DFT results

## Cu2SnS3 [Imm2], at 3 GPa
BEEF-vdW results
density of states within about 0.2 eV of the Fermi energy: 0.063 states/eV per atom

## Cu2O [Fm-3m]
r2SCAN+rVV10 results
density of states within about 0.2 eV of the Fermi energy: 1.328 states/eV per atom
average Fermi velocity: 1.096 10⁵ m/s

## monoclinic Ba2ClN2 [C2/c]
r2SCAN+SOC results
density of states within about 0.2 eV of the Fermi energy: 0.434 states/eV per atom

## Nb3Co2In3 [P-62m]
r2SCAN results
density of states within about 0.2 eV of the Fermi energy: 0.381 states/eV per atom
spin polarisation in the vicinity of the Fermi level: 3.46 %
maximum site-projected spin moment: 1.272 Bohr magnetons